{"compound": "BiCrCl6", "space_group": "No. 5", "method": "LDA", "remark": "doubtful: it includes the strain energy of another functional's geometry", "enthalpy of formation [eV/atom]": -1.38}
{"compound": "ordered Sr0.5Ca0.5Y2O4", "space_group": "No. 216", "method": "HSE06", "enthalpy of formation [eV/atom]": -3.53}
{"compound": "Ag3PTe4", "space_group": "P-43m", "method": "r²SCAN", "enthalpy of formation [eV/atom]": 0.05}
{"compound": "Ti5Ta4Co", "space_group": "No. 123", "method": "HSE06", "remark": "doubtful: it includes the strain energy of another functional's geometry", "enthalpy of formation [eV/atom]": 0.10}
{"compound": "MnIrCoSn", "space_group": "F-43m", "method": "HSE06", "enthalpy of formation [eV/atom]": -0.44}
{"compound": "TaMoSi2C4", "space_group": "No. 156", "method": "r²SCAN+SOC", "enthalpy of formation [eV/atom]": 0.12}
{"compound": "MgHfRh4Zn2", "space_group": "No. 107", "method": "MACE-MPA-0 (machine-learned potential)", "enthalpy of formation [eV/atom]": -0.69}
{"compound": "Mo3Ag", "space_group": "Pm-3n", "method": "PET-OMAD-S (machine-learned potential)", "enthalpy of formation [eV/atom]": 0.37}
{"compound": "YAuSnS3", "space_group": "No. 63", "method": "GGA-PBEsol", "enthalpy of formation [eV/atom]": -1.04}
{"compound": "BaPt2Sb2", "space_group": "No. 139", "method": "GGA-PBEsol", "enthalpy of formation [eV/atom]": -0.72}
{"compound": "Ag2TeBr6", "space_group": "No. 148", "system": "R3 order with 33% unlike pairs", "method": "SevenNet-l3i5 (machine-learned potential)", "remark": "doubtful: it includes the strain energy of another functional's geometry", "enthalpy of formation [eV/atom]": -0.29}
{"compound": "ordered Cd0.25Hg0.75Ge0.5Si0.5P2", "space_group": "No. 5", "method": "GGA-PBEsol", "enthalpy of formation [eV/atom]": 0.00}
{"compound": "Au4In", "space_group": "Imma", "method": "LDA", "remark": "doubtful: it includes the strain energy of another functional's geometry", "enthalpy of formation [eV/atom]": -0.09}
{"compound": "Ta3CoBi", "space_group": "P21/m", "method": "r²SCAN", "enthalpy of formation [eV/atom]": 0.18}
{"compound": "NbCo3Si5", "space_group": "No. 119", "method": "GGA-PBEsol", "enthalpy of formation [eV/atom]": -0.55}
{"compound": "C6H8As2O4S", "space_group": "No. 11", "method": "r²SCAN+D4", "enthalpy of formation [eV/atom]": -0.26}
{"compound": "Mn3Pd4", "space_group": "No. 12", "method": "BEEF-vdW", "remark": "not the ground state", "enthalpy of formation [eV/atom]": -0.16}
{"compound": "V5Al4", "space_group": "I4/mmm", "method": "r²SCAN", "enthalpy of formation [eV/atom]": -0.21}
{"compound": "cadmoselite (CdSe)", "method": "RPA@r²SCAN", "enthalpy of formation [eV/atom]": -0.73, "experimental value": "formation enthalpy -144.8 kJ/mol, or -0.7504 eV/atom"}
{"compound": "HfPt8", "space_group": "No. 139", "method": "vdW-DF-cx", "remark": "doubtful: it includes the strain energy of another functional's geometry", "enthalpy of formation [eV/atom]": -0.54}
{"compound": "ZnAl2SnO6", "space_group": "R3", "system": "R3 order with 77% unlike pairs", "method": "GGA-PBEsol", "enthalpy of formation [eV/atom]": -2.34}
{"compound": "TiNbCo2Cu", "space_group": "Ama2", "method": "r²SCAN+rVV10", "remark": "doubtful: it includes the strain energy of another functional's geometry", "enthalpy of formation [eV/atom]": -0.05}
{"compound": "Cd6SeTe5", "space_group": "No. 156", "method": "GGA-PBEsol", "enthalpy of formation [eV/atom]": -0.40}
{"compound": "HfTe", "space_group": "No. 187", "method": "r²SCAN", "enthalpy of formation [eV/atom]": -0.77}
{"compound": "PtFeCo6", "space_group": "No. 65", "method": "GGA-PBEsol", "enthalpy of formation [eV/atom]": 0.01}
{"compound": "Mn2B3", "space_group": "No. 194", "method": "GGA-PBEsol", "enthalpy of formation [eV/atom]": -0.32}
{"compound": "Ti17O47", "space_group": "No. 10", "method": "r²SCAN", "remark": "doubtful: it includes the strain energy of another functional's geometry", "enthalpy of formation [eV/atom]": -2.16}
{"compound": "Cd2SSe", "space_group": "P4/mmm", "method": "r²SCAN", "enthalpy of formation [eV/atom]": -0.66}
{"compound": "SrMg2Bi2O8", "space_group": "No. 148", "method": "mBEEF", "remark": "doubtful: it includes the strain energy of another functional's geometry", "enthalpy of formation [eV/atom]": -1.81}
{"compound": "C6H3I2NO3", "space_group": "No. 2", "method": "SevenNet-l3i5 (machine-learned potential)", "remark": "doubtful: it includes the strain energy of another functional's geometry", "enthalpy of formation [eV/atom]": -0.13}
{"compound": "MnCd2Bi3S6", "space_group": "C2/m", "method": "r²SCAN", "remark": "not the ground state; doubtful: it includes the strain energy of another functional's geometry", "enthalpy of formation [eV/atom]": -0.42}
{"compound": "ZrPd5Ag2", "space_group": "No. 139", "method": "LAK", "enthalpy of formation [eV/atom]": -0.43}